First-principles data

Formula; Space group; Theory; K0 [GPa]
Ta5Pt; Cmmm; r2SCAN meta-GGA; 224
Sr2Ga2Al; Immm; DFT (PBEsol); 38
IrSbTe; P213; DFT (PBEsol); 140
LuAlSi2O7; C2; MACE-MPA-0 (machine-learned potential); 162